As measured, BaO3Ti (Pm-3m) has a band gap of 3.41 eV (thermal gap from high-temperature equilibrium conductivity (above 600 C), conductivity minimum vs PO2). At the r²SCANh level, cubic perovskite BaO3Ti shows a calculated minimum direct band gap of 3.057 eV.

Experiment gives F2Mn (P42/mnm) an ordered moment of 5 μB (rutile, for Mn). At the r²SCAN+rVV10 level, rutile F2Mn (space group P4_2/mnm) shows a largest local magnetic moment (spin contribution) of 4.213 μB.

At the DFT-PBEsol level, BaNi2GeAs (space group C2/m) (+2% uniaxial strain along [010], other dimensions held) shows an average nearest-neighbor distance of 2.508 Å, a d_min(Ba–first shell) of 3.260 Å and a longest Ba bond length in the first coordination shell of 3.775 Å.

At the DFT-PBEsol level, W2NiCuAl4 (space group P4/mmm) (+0.8% biaxial strain in the (001) plane) shows an a of 3.837 Å, a cell length c of 7.567 Å, a density of 8.912 g/cc, an average nearest-neighbor distance of 2.683 Å, a d_min(Ni–first shell) of 2.673 Å and a longest Ni bond length in the first coordination shell of 2.713 Å.

At the PET-MAD-S 1.6 (machine-learned potential) level, CoGe2Pd (space group Pmn2_1) (-1.5% [100] uniaxial strain) shows an energy difference ΔE with respect to the unstrained lattice of 0.499 meV/atom and a uniaxial stress (tension positive) of -0.936 GPa.

According to PBE+D3(BJ), SSeSn (space group P2/m) (+1% [001] uniaxial strain) has a calculated minimum direct band gap of 0.946 eV.

At the LDA+U level, FMnO (space group Pnma) shows a calculated band gap of 0.40 eV.

According to DFT-r2SCAN, GeMoSiZr (space group Pmmm) has a longest Mo bond length in the first coordination shell of 3.082 Å.

According to DFT-PBEsol, Sn3N4 (space group I-43d) (remark: doubtful: the gap is so narrow that the bands may be inverted) has a directionally averaged hole effective mass (harmonic mean) of 0.887 m₀.

According to DFT-PBEsol, Li2InSi (space group P63/mmc) (at 2 GPa) has an a of 4.425 Å, a cell length c of 8.782 Å, a density of 3.497 g/cc, an average nearest-neighbor distance of 2.727 Å and a ⟨dNN⟩ (In site, 11-fold coordination) of 2.837 Å.

At the DFT-PBEsol level, AgAuSn8 (space group C222) (on the lattice of NiAuSn8) shows an average nearest-neighbor distance of 2.808 Å and a ⟨dNN⟩ (Ag site, 8-fold coordination) of 2.831 Å.

At the rev-vdW-DF2 level, Bi2GeSnTe5 (space group R3m) shows an average volume per atom of 33.1 A^3/atom.

According to DFT-PBEsol, Hf3O8Si (space group Immm) ((100) in-plane biaxial strain of -1.5%) has a directionally averaged hole effective mass (harmonic mean) of 1.660 m₀, an energy difference ΔE with respect to the unstrained lattice of 6.979 meV/atom and a mean biaxial stress (tension positive) of -6.455 GPa.

At the rev-vdW-DF2 level, ReS4W (space group P-6m2) (P = 3 GPa) shows a volume strain εV of -5.642 %.

At the PET-MAD-S 1.6+D3(BJ) (machine-learned potential) level, AlAsIn2P2 (space group Cm) shows a lowest zone-center optical phonon frequency (negative if imaginary) of 64.83 cm⁻¹.

According to optB88-vdW, AlGaIn2O6 (space group Cm) has a calculated minimum direct band gap of 2.083 eV.